Calculated properties

We ran r2SCAN meta-GGA on the ordered Sn0.25Ge0.75O2(100) surface [Cmmm] and found that its valence band maximum below the vacuum level is 7.81 eV.
We ran r2SCAN meta-GGA on the Ac1 O4 V1(001) surface [I4_1/a] and found that its valence band maximum below the vacuum level is 6.74 eV.
When the monoclinic gadolinium oxide(20-1) surface [C2/m] is calculated with r²SCAN+rVV10, the valence band maximum below the vacuum level is 6.09 eV.
We ran r2SCAN meta-GGA on the gallium(III) sulfide(001) surface [I4_1/amd] and found that its valence band maximum below the vacuum level is 6.06 eV.
We ran r2SCAN meta-GGA on the Ca1 F6 Pa1(100) surface [Fm-3m] and found that its valence band maximum below the vacuum level is 4.20 eV.
When the K1 Nb2 O5(001) surface [Pnma] is calculated with r2SCAN meta-GGA, the valence band maximum below the vacuum level is 2.39 eV.
When the (001) surface of KLiCe2O5 [I4/mcm] is calculated with r2SCAN meta-GGA, the valence band maximum below the vacuum level is 2.90 eV.
When the (0001) surface of CsPa3O8 [R-3m] is calculated with r²SCAN+rVV10, the valence band maximum below the vacuum level is 3.95 eV.
When the Cu1 La3 O6(110) surface [P2/m] is calculated with r²SCAN+U, the valence band maximum below the vacuum level is 5.40 eV.
When the neodymium aluminate(100) surface [Cmcm] is calculated with r2SCAN meta-GGA (remark: 4f levels left out), the valence band maximum below the vacuum level is 5.89 eV.
We ran r²SCAN+rVV10 on the Hf1 Se1(100) surface [I4_1md] and found that its valence band maximum below the vacuum level is 4.21 eV.
When the Na1 Sb1 Se2(100) surface [Fd-3m] is calculated with r²SCAN+rVV10, the valence band maximum below the vacuum level is 4.64 eV.